Simulation summary

| formula | system | method | remark | Si 2p3/2 binding energy (referenced to the vacuum level of the adsorbate-free surface, calibrated to one measured line) [eV] | Si 2p3/2 CLS relative to the substrate component [eV] |
|---|---|---|---|---|---|
| Si(100)-(2×1):H with H–Si–Si–H dimers | surface Si atom (bonded to Si, and to 2 F and N of the adsorbate; 1.2 Å above the adsorbate-free surface's top heavy atom) beside reacted NF3 (split into FN (on Si) and 2 × F (on Si)), at a coverage of 0.85/nm² | HSE06 ΔSCF on r2SCAN+rVV10 geometries | other products may be lower | 106.98 | 3.07 |
| amorphous Si3N4 bearing 4.3 NH2 groups and 4.3 NH groups per square nanometer | surface Si atom (bonded to 3 N, and to O of the adsorbate; 1.4 Å below the adsorbate-free surface's top heavy atom) beside reacted MeSO3H (split into CH3O3S (on Si) and H (on N)), at a coverage of 0.86/nm² | HSE06 ΔSCF on r2SCAN+rVV10 geometries | its lab check passed, but had no case like this; one small patch, and a learned potential made the glass; the surface is metastable, as it has a lower form; other products may be lower | 106.35 | 1.08 |